formula  space group  case  theory  remark  result
AlBN₂  P4̄m2  +1% biaxial strain in the (110) plane  PBEsol  -  calculated smallest direct gap 2.923 eV
ZrVSi₂  Pmmm  -  PBEsol  -  volume 15.1 Å³/atom
PbZnS₂  R3̄m  -  PET-MAD-S 1.6 (machine-learned potential)  without LO-TO splitting  top optical phonon 278 cm-1
HfSiO₄  F4̄3m  -  PW91  doubtful  hole mass (harmonic mean over directions) 1.905 m_e
CaCdSn2O6  R3  -  PBE  -  volume 13.8 Å³/atom
YAl₃N₄  Cm  -  PBEsol  without LO-TO splitting  top optical phonon 731 cm-1
YI₃  P3̄1m  on the lattice of BiI3  HSE06  -  calculated smallest direct gap 3.789 eV
InTaN₂O  C2/m  -  MACE-MPA-0 (machine-learned potential)  -  volume 12.4 Å³/atom